Computed values

formula; space group; system; method; V/N [A^3/atom]
YCuO₃; No. 167; -; r²SCAN+U; 10.7
K3Al2Bi3; Cmcm; no spin; r2SCAN; 34.7
K₃NaCd₂Bi₂O; No. 71; -; r2SCAN; 28.5
Cu₄SnTe₄; No. 160; -; r²SCAN+rVV10; 25.3
GeSbBr8; P-1; -; r²SCAN+rVV10; 34.2
PtGa₂SiS₆; No. 84; -; HSE06+D3; 19.6
AgHf₂O₃(BO₃); No. 14; -; r2SCAN; 11.3
WOI₂; No. 6; -; r²SCAN+rVV10; 28.3
YBiSnO6; P321; -; r²SCAN+rVV10; 13.3
Mn₂Au₃Si; No. 194; -; r2SCAN; 16.9
Cu3InO6; R-3; -; r2SCAN; 11.1
SrNb₂; No. 11; -; r2SCAN; 30.8
Ag₃InGeO₅; No. 38; -; r2SCAN; 13.5
Ti₄MnIn₂Ga; No. 123; -; r2SCAN; 17.4
Pd₃C₂; No. 166; -; r2SCAN; 11.3
ZnScInSe₄; No. 15; -; r²SCAN+rVV10; 25.2
chromium(III) carbodiimide; No. 167; -; r2SCAN; 11.1
Cu2SnO5; C2/c; -; r²SCAN+rVV10; 10.3
AlNbO₃; No. 148; -; r2SCAN; 11.5
Li4InO2; Immm; -; r2SCAN; 11.5
Cs₄SiBr₃; No. 111; -; r2SCAN; 47.8
AlZr₂Se₆; No. 6; -; r²SCAN+rVV10; 25.5
Ag₂Zn₂S₃; No. 22; -; r²SCAN+rVV10; 20.2
Sr₆(O₂)₇; No. 12; -; r2SCAN; 14.4
NaZnSiO₃(OH); No. 19; -; r2SCAN; 11.5
LaYNiS5; P21/c; -; r²SCAN+rVV10; 20.1
InAlNbTe₅; No. 14; -; r²SCAN+rVV10; 32.2
YPtGaO₅; No. 19; -; r²SCAN+U; 11.0
ZrVZn; No. 160; -; r2SCAN; 16.9
TiNi₅Ge; No. 71; -; r2SCAN; 11.4
Li₂Hf₄V₃N₉; No. 12; -; r2SCAN; 10.3
RuSi₃; No. 1; -; r2SCAN; 15.6